SnGe5Se3Te3 [Cm], neutral Sn interstitial, 36-atom cell by HSE (remark: doubtful: a label or description may not fit the structure that was computed) => computed gap between filled and empty levels 0.000 eV
orthorhombic La₂Rh₂Au [Cmmm, #65], neutral gold-site vacancy, 25-atom host supercell by r²SCAN => density of states within about 0.4 eV of the Fermi level 0.586 states/eV per atom
monoclinic Sn₂TiTe₂Se₄ [C2/m, #12] by mBEEF => density of states within about 0.4 eV of the Fermi level 0.515 states/eV per atom
trigonal SnGeSi₄ [P3m1, #156], neutral silicon antisite on the tin site (next to 3 Ge and 1 Si), 36-atom host supercell by r²SCAN => density of states within about 0.4 eV of the Fermi level 0.040 states/eV per atom
BaSr3Au2O [Immm] by TM => density of states within about 0.4 eV of the Fermi level 0.592 states/eV per atom
PtS [P42/m], I substituting for S, 1 in 16 by GGA-PBEsol => substitution energy 2.15 eV
tetragonal Y₃NbRu₄ [P4/mmm, #123], (110) facet, t_film = 9.3 Å by HSE => computed band gap 0.00 eV
AlB2-type VB2 [P6/mmm], Gd substituting for V, 1 in 8 by MACE-MPA-0 (machine-learned potential) => substitution energy 2.93 eV
tetragonal NbMnPt₁₄ [P4/mmm, #123], aluminum substitutional on platinum (site 1 of 5), site fraction 1/28 by GGA-PBEsol => density of states within about 0.4 eV of the Fermi level 0.925 states/eV per atom, spin polarisation near the Fermi level 7.12 %, largest spin moment on one atom 3.814 μB
tetragonal Sc₅RhGa₄ [P4/mmm, #123], (110) facet, t_film = 4.7 Å by GGA-PBEsol => surface energy 1.41 J/m²
trigonal Sc₆Ag₅AuAl₆ [P3, #143] by GGA-PBEsol => formation energy -0.48 eV per atom
orthorhombic MnPt₄Co₂Ni₂ [Immm, #71] by r²SCAN => magnetic moment 1.13 μB per atom